{"compound": "Mg2Ti4CN", "space_group": "P-3m1", "system": "uniaxial [0001] strain of -2%", "method": "r²SCAN", "DOS within ~0.2 eV of E_F [states/eV per atom]": 0.595, "energy difference ΔE with respect to the unstrained lattice [meV per atom]": 4.088, "applied uniaxial stress (σ > 0 for tension) [GPa]": -4.300}
{"compound": "PtTa2S2Se4", "space_group": "P3m1", "method": "optB88-vdW", "remark": "doubtful: it includes the strain energy of another functional's geometry", "formation energy from the elements [eV/atom]": -0.55}
{"compound": "CH2Br2", "space_group": "C2/c", "method": "G0W0+BSE", "binding energy of the first direct exciton [eV]": 1.700, "lowest dipole-allowed exciton energy [eV]": 6.114, "n_BSE(589 nm)": 1.762}
{"compound": "Mo2FePt9", "space_group": "P4/mmm", "method": "GGA-PBEsol", "remark": "doubtful", "bulk elastic modulus [GPa]": 277}